First-principles data

Q: What does r²SCAN give for Pt₅GeAs in P4/mmm, #123?
A: The spectral reflectance R(λ) at 450 nm is 63 %, the spectral reflectance R(λ) at 550 nm is 65 %, the spectral reflectance R(λ) at 633 nm is 63 % and the spectral reflectance R(λ) at 650 nm is 62 %.

Q: What does r2SCAN+rVV10 give for MoHS in P2₁/m, #11?
A: The spectral reflectance R(λ) at 450 nm is 31 %, the spectral reflectance R(λ) at 550 nm is 32 %, the spectral reflectance R(λ) at 633 nm is 32 % and the spectral reflectance R(λ) at 650 nm is 32 %.

Task: estimate the r2SCAN+rVV10 result for copper zinc tin arsenide (CuZnSn₂As₄) in I4̄, #82.
Answer: spectral reflectance R(λ) at 450 nm 34 %, spectral reflectance R(λ) at 550 nm 33 %, spectral reflectance R(λ) at 633 nm 35 % and spectral reflectance R(λ) at 650 nm 35 %

Task: estimate the r²SCAN result for Ti4ZnAl5 in P4/m.
Answer: spectral reflectance R(λ) at 450 nm 48 %, spectral reflectance R(λ) at 550 nm 52 %, spectral reflectance R(λ) at 633 nm 54 % and spectral reflectance R(λ) at 650 nm 54 %

Q: What does r²SCAN give for intermetallic HfNiGa in P6̄2m, #189?
A: The spectral reflectance R(λ) at 450 nm is 53 %, the spectral reflectance R(λ) at 550 nm is 55 %, the spectral reflectance R(λ) at 633 nm is 53 % and the spectral reflectance R(λ) at 650 nm is 52 %.

Q: What does r2SCAN+rVV10 give for platinum ditelluride in R3̄m, #166?
A: The spectral reflectance R(λ) at 450 nm is 51 %, the spectral reflectance R(λ) at 550 nm is 53 %, the spectral reflectance R(λ) at 633 nm is 48 % and the spectral reflectance R(λ) at 650 nm is 47 %.

Q: What does r²SCAN give for intermetallic Li₃NdBi₂ in P3̄m1, #164?
A: The spectral reflectance R(λ) at 450 nm is 44 %, the spectral reflectance R(λ) at 550 nm is 39 %, the spectral reflectance R(λ) at 633 nm is 44 % and the spectral reflectance R(λ) at 650 nm is 45 %.

Task: estimate the r2SCAN+rVV10 result for barium iridium gold iodide (Ba₄IrAuI₂) in P2/m, #10.
Answer: spectral reflectance R(λ) at 450 nm 25 %, spectral reflectance R(λ) at 550 nm 20 %, spectral reflectance R(λ) at 633 nm 21 % and spectral reflectance R(λ) at 650 nm 21 %